{"compound": "CdAs₂SnS₆", "system": "atomically thin sheet", "method": "DFT (PBEsol)", "formation energy [eV/atom]": -0.17}
{"compound": "AlIn₄AsSb₄", "space_group": "R-3m, No. 166", "method": "SCAN", "remark": "doubtful: it includes the strain energy of another functional's geometry", "formation energy [eV/atom]": -0.03}
{"compound": "ilmenite-type NbLiO₃", "experimental value": "NbLiO3 (R3c): formation enthalpy = -1338 kJ/mol", "method": "DFT (PBEsol)", "remark": "doubtful: it includes the strain energy of another functional's geometry", "formation energy [eV/atom]": -2.62}
{"compound": "HfZrTaN3", "space_group": "P21/m", "method": "DFT (PBE)", "formation energy [eV/atom]": -1.48}
{"compound": "GeSi₅C₅Sn", "space_group": "Cm, No. 8", "method": "MACE-MPA-0 (machine-learned potential)", "formation energy [eV/atom]": 0.21}
{"compound": "VAgTe₂", "space_group": "R-3m, No. 166", "method": "RPBE", "remark": "not the ground state; doubtful: it includes the strain energy of another functional's geometry", "formation energy [eV/atom]": -0.09}
{"compound": "LaSi2TaO8", "space_group": "I-4m2", "method": "DFT (PBE)", "formation energy [eV/atom]": -2.85}
{"compound": "NbTaO₅", "space_group": "I4mm, No. 107", "method": "DFT (LDA)", "remark": "doubtful: it includes the strain energy of another functional's geometry", "formation energy [eV/atom]": -2.89}
{"compound": "Ge2V2Te5", "space_group": "P-3m1", "system": "P-3m1 order with 43% unlike pairs", "method": "rVV10", "formation energy [eV/atom]": -0.10}
{"compound": "W₂F₅", "space_group": "C2/c, No. 15", "method": "DFT (PBEsol)", "remark": "doubtful: it includes the strain energy of another functional's geometry", "formation energy [eV/atom]": -1.38}
{"compound": "ZnMgF₄", "space_group": "P-42₁m, No. 113", "method": "SevenNet-0+D3(BJ) (machine-learned potential)", "formation energy [eV/atom]": -2.91}
{"compound": "SnO", "system": "sheet", "method": "DFT (PBEsol)", "remark": "doubtful: it includes the strain energy of another functional's geometry", "formation energy [eV/atom]": -1.23}
{"compound": "Mn₂LaBaSb₄", "space_group": "I4mm, No. 107", "method": "SevenNet-0 (machine-learned potential)", "formation energy [eV/atom]": -0.54}
{"compound": "AlBP₂", "space_group": "Amm2, No. 38", "method": "PET-OMAD-S (machine-learned potential)", "remark": "doubtful: it includes the strain energy of another functional's geometry", "formation energy [eV/atom]": 0.21}
{"compound": "W4STe7", "space_group": "P3m1", "method": "MS2", "remark": "doubtful: it includes the strain energy of another functional's geometry", "formation energy [eV/atom]": -0.15}
{"compound": "PbSnO₂", "space_group": "Cm, No. 8", "method": "DFT (LDA)", "remark": "doubtful: it includes the strain energy of another functional's geometry", "formation energy [eV/atom]": -1.31}
{"compound": "pyrochlore Lu2Hf2O7", "space_group": "Fd-3m", "method": "SevenNet-0 (machine-learned potential)", "formation energy [eV/atom]": -3.59}
{"compound": "Si₅C₄Ge", "space_group": "R3m, No. 160", "method": "DFT (LDA)", "formation energy [eV/atom]": -0.02}
{"compound": "CuPF₄", "space_group": "R-3m, No. 166", "method": "DFT (LDA)", "formation energy [eV/atom]": -1.50}
{"compound": "Fe₅Pt", "space_group": "P-3m1, No. 164", "method": "MACE-MPA-0 (machine-learned potential)", "formation energy [eV/atom]": 0.08}
{"compound": "W2GeSi3", "space_group": "Cm", "method": "DFT (LDA)", "remark": "doubtful: it includes the strain energy of another functional's geometry", "formation energy [eV/atom]": -0.31}
{"compound": "MnBaF₄", "space_group": "Cmc2₁, No. 36", "system": "spins ferromagnetic", "method": "DFT (PBE)", "formation energy [eV/atom]": -3.14}
{"compound": "Ba2ZrNbO6", "space_group": "P4/mmm", "method": "DFT (PBE)", "remark": "doubtful: it includes the strain energy of another functional's geometry", "formation energy [eV/atom]": -3.03}
{"compound": "Li2FeO3", "space_group": "Cmc21", "method": "r2SCAN+rVV10", "remark": "doubtful: it includes the strain energy of another functional's geometry", "formation energy [eV/atom]": -1.83}